Simulation summary

With r2SCAN meta-GGA, we obtain for a neutral Mn vacancy in Mn3P [I-4] (site 8g at 0.18 0.72 0.49, Mn-rich) a defect formation energy of 0.99 eV.
With r²SCAN with HSE06 band edges, we obtain for Er substituting for Zn (Er_{Zn}) in ZnMg2Se2S [Cmc2_1, orthorhombic] (remark: further charges may be stable) a number of unpaired electrons outside 4f shells in charge state +1 of 0.00 and a number of unpaired electrons outside 4f shells in charge state 0 of 1.
With r2SCAN meta-GGA, we obtain for the (0 0 1) surface plane of intermetallic Y4Rh3Zn [Pmmm, orthorhombic] (outermost layer YZn, subsurface YRh) a work function of 3.49 eV.
Calculations on the (20-1) surface of Ba2Mg3Si4 [C2/m] (ending in Mg over Mg and Si) with r2SCAN meta-GGA yield a surface relaxation Δz of the outer Mg atoms (relative to the slab center, outward positive) of -0.17 Å.
Calculations on a substitutionally disordered alloy of TaxMn1−xB2 (x = 0.25) [P6/mmm, hexagonal] with r2SCAN meta-GGA yield a ΔH_mix of 28.2 meV per atom, an enthalpic interaction parameter of 0.452 eV per shared site, a ρ of 7.12 g cm⁻³ and an excess volume relative to Vegard's law of 2.8 %.
With r²SCAN with HSE06 band edges, we obtain for interstitial H in Ga2S3 [Imm2] (in the growth that favours it most) a defect formation enthalpy with the Fermi energy at midgap of 1.05 eV.
Calculations on C substituting for O (C_{O}) in silver fluorophosphate [C2/c, monoclinic] (8f site at (0.18, 0.34, 0.32), most favorable growth conditions for the defect) with r²SCAN with HSE06 band edges yield a defect formation enthalpy with the Fermi energy at midgap of 6.16 eV.
With r2SCAN meta-GGA, we obtain for the (1 1 0) surface plane of titanium copper antimonide (Ti5CuSb2) [I4/mcm, tetragonal] (outermost layer 2 Ti, subsurface Sb) a work function of 3.89 eV.
Calculations on the (1 1 0) surface plane of filled skutterudite Ru4YP12 (outermost layer a half-occupied layer of P, subsurface 2 P) with r2SCAN meta-GGA yield a work function of 4.64 eV.
Calculations on the (1 0 0) surface plane of RhSi3P3 [P2_1, monoclinic] (outermost layer Si, subsurface P, P, Si and Si, from the bulk band edges) with r2SCAN meta-GGA yield an electron affinity χ of 4.10 eV.
With r²SCAN with HSE06 band edges, we obtain for C substituting for P (C_{P}) in ZnBeSi2P4 [I-4, tetragonal] (under the most favorable growth conditions for the defect) a defect formation enthalpy with the Fermi energy at midgap of 1.61 eV.
Calculations on a Zr self-interstitial (Zr_{i}) in lutetium zirconium oxide (Lu4Zr3O12) [P1, triclinic] with DD-RSH-CAM yield a transition level ε(+4/+3) measured from the VBM of 4.54 eV, a transition level ε(+4/+3) measured down from the CBM of 2.69 eV, a transition level ε(+3/+2) measured from the VBM of 4.81 eV, a transition level ε(+3/+2) measured down from the CBM of 2.42 eV, a transition level ε(+2/+1) measured from the VBM of 5.25 eV and a transition level ε(+2/+1) measured down from the CBM of 1.98 eV.